Simulation summary

Within ωB97M-V//ωB97X-D3(BJ), the unimolecular decomposition of PHBr2(g) to PHBr(g) and Br(g) (remark: not checked against measurements) is found to have a ΔE_diss(0 K) of 2.64 eV. Within B2GP-PLYP-D3(BJ)//ωB97X-D3(BJ), the gas-phase dissociation MoCl3(NCMe)2 → MoCl2(NCMe)2 + Cl (NCMe: acetonitrile) (remark: not checked against measurements) is found to have a ΔE_diss(0 K) of 3.45 eV. the gas-phase dissociation HCOOMe → O2CH + CH3 (parent molecule: methyl formate) was studied in B2GP-PLYP-D3(BJ)//ωB97X-D3(BJ) (remark: not checked against measurements), where its ΔE_diss(0 K) equals 3.88 eV. Within r²SCAN-D4//ωB97X-D3(BJ), the unimolecular decomposition of SnHCl3(g) to SnHCl2(g) and Cl(g) (remark: not checked against measurements) is found to have a ΔE_diss(0 K) of 3.66 eV. the gas-phase dissociation Ge(vinyl)4 → Ge(vinyl)3 + C2H3 was studied in B2GP-PLYP-D3(BJ)//ωB97X-D3(BJ) (remark: not checked against measurements), where its ΔE_diss(0 K) equals 3.70 eV. the removal of CF3 from gaseous As(CF3)3 to leave As(CF3)2 was studied in B2GP-PLYP-D3(BJ)//ωB97X-D3(BJ) (remark: not checked against measurements), where its ΔE_diss(0 K) equals 2.52 eV. the gas-phase dissociation SnF4(NHMe2) → SnF3(NHMe2) + F was studied in B2GP-PLYP-D3(BJ)//ωB97X-D3(BJ) (remark: not checked against measurements), where its ΔE_diss(0 K) equals 4.78 eV. the gas-phase dissociation InMeCl2 → InCl2 + CH3 was studied in B2GP-PLYP-D3(BJ)//ωB97X-D3(BJ) (remark: not checked against measurements), where its ΔE_diss(0 K) equals 2.61 eV. the gas-phase dissociation GeCl(OEt) → GeCl + OEt was studied in ωB97M-V//ωB97X-D3(BJ) (remark: not checked against measurements; a structure keeps a stray imaginary mode), where its ΔE_diss(0 K) equals 3.86 eV. the gas-phase dissociation Se(CF3)Cl → Se(CF3) + Cl was studied in r²SCAN-D4//ωB97X-D3(BJ) (remark: not checked against measurements), where its ΔE_diss(0 K) equals 2.63 eV. Within PBE0-D3(BJ)//ωB97X-D3(BJ), the gas-phase dissociation GeCl3(StBu) → GeCl3 + StBu (remark: not checked against measurements) is found to have a ΔE_diss(0 K) of 3.03 eV. Within CCSD(T)//ωB97X-D3(BJ), the gas-phase dissociation SiMe2(OEt) → SiMe(OEt) + CH3 (remark: not checked against measurements) is found to have a ΔE_diss(0 K) of 2.15 eV. Within ωB97M-V//ωB97X-D3(BJ), the unimolecular decomposition of ZrI2(g) to ZrI(g) and I(g) (remark: not checked against measurements; a ground state's spin is unsure) is found to have a ΔE_diss(0 K) of 3.80 eV. Within PBE0-D3(BJ)//ωB97X-D3(BJ), the gas-phase dissociation Hguan → guan + H (parent molecule: N,N'-diisopropyl-N'',N''-dimethylguanidine, guan: the neutral radical of the N,N'-diisopropyl-2-dimethylamidoguanidinato ligand) (remark: not checked against measurements) is found to have a ΔE_diss(0 K) of 3.98 eV. the gas-phase dissociation MoO2EtCl → MoO2Et + Cl was studied in ωB97M-V//ωB97X-D3(BJ) (remark: not checked against measurements), where its ΔE_diss(0 K) equals 4.22 eV. Within B2GP-PLYP-D3(BJ)//ωB97X-D3(BJ), the removal of NH2 from gaseous AlCl(NH2) to leave AlCl (remark: not checked against measurements) is found to have a ΔE_diss(0 K) of 2.49 eV. Within B2GP-PLYP-D3(BJ)//ωB97X-D3(BJ), the unimolecular decomposition of MoH2Cl(g) to MoHCl(g) and H(g) (remark: not checked against measurements) is found to have a ΔE_diss(0 K) of 2.40 eV. Within B2GP-PLYP-D3(BJ)//ωB97X-D3(BJ), the gas-phase dissociation BMe2(NMe3) → BMe2 + NMe3 (remark: not checked against measurements) is found to have a ΔE_diss(0 K) of 1.00 eV. the gas-phase dissociation Ge(allyl)Cl3 → GeCl3 + allyl was studied in B2GP-PLYP-D3(BJ)//ωB97X-D3(BJ) (remark: not checked against measurements), where its ΔE_diss(0 K) equals 2.74 eV. the gas-phase dissociation VCp2 → VCp + Cp was studied in B2GP-PLYP-D3(BJ)//ωB97X-D3(BJ) (remark: not checked against measurements), where its ΔE_diss(0 K) equals 5.14 eV. Within r²SCAN-D4//ωB97X-D3(BJ), the removal of CH3 from gaseous CF3CF2CH3 to leave C2F5 (parent molecule: 1,1,1,2,2-pentafluoropropane) (remark: not checked against measurements) is found to have a ΔE_diss(0 K) of 3.87 eV. the gas-phase dissociation MgH(vinyl) → MgH + C2H3 was studied in CCSD(T)//ωB97X-D3(BJ) (remark: not checked against measurements), where its ΔE_diss(0 K) equals 3.10 eV. the gas-phase dissociation TiF2(NMe2)2 → TiF(NMe2)2 + F was studied in ωB97M-V//ωB97X-D3(BJ) (remark: not checked against measurements), where its ΔE_diss(0 K) equals 5.98 eV. Within B2GP-PLYP-D3(BJ)//ωB97X-D3(BJ), the gas-phase dissociation InMe3(NHMe2) → InMe2(NHMe2) + CH3 (remark: not checked against measurements) is found to have a ΔE_diss(0 K) of 2.80 eV. Within r²SCAN-D4//ωB97X-D3(BJ), the unimolecular decomposition of CoFCl2(g) to CoCl2(g) and F(g) (remark: not checked against measurements) is found to have a ΔE_diss(0 K) of 3.48 eV. the gas-phase dissociation TaF5(NH3) → TaF5 + NH3 was studied in r²SCAN-D4//ωB97X-D3(BJ) (remark: not checked against measurements), where its ΔE_diss(0 K) equals 1.29 eV. Within PBE0-D3(BJ)//ωB97X-D3(BJ), the unimolecular decomposition of AsOBr2(g) to AsOBr(g) and Br(g) (remark: not checked against measurements) is found to have a ΔE_diss(0 K) of 1.04 eV. Within ωB97M-V//ωB97X-D3(BJ), the gas-phase dissociation SiCl(OMe) → Si(OMe) + Cl (remark: not checked against measurements) is found to have a ΔE_diss(0 K) of 4.75 eV. Within ωB97M-V//ωB97X-D3(BJ), the removal of SH from gaseous SiH3(SH) to leave SiH3 (remark: not checked against measurements) is found to have a ΔE_diss(0 K) of 3.77 eV. Within ωB97M-V//ωB97X-D3(BJ), the gas-phase dissociation AlH(NiPr2) → Al(NiPr2) + H (remark: not checked against measurements) is found to have a ΔE_diss(0 K) of 1.60 eV. the gas-phase dissociation PH(tBu) → P(tBu) + H was studied in B2GP-PLYP-D3(BJ)//ωB97X-D3(BJ) (remark: not checked against measurements), where its ΔE_diss(0 K) equals 3.15 eV. the gas-phase dissociation ZnPh → Zn + Ph was studied in r²SCAN-D4//ωB97X-D3(BJ) (remark: not checked against measurements), where its ΔE_diss(0 K) equals 1.06 eV.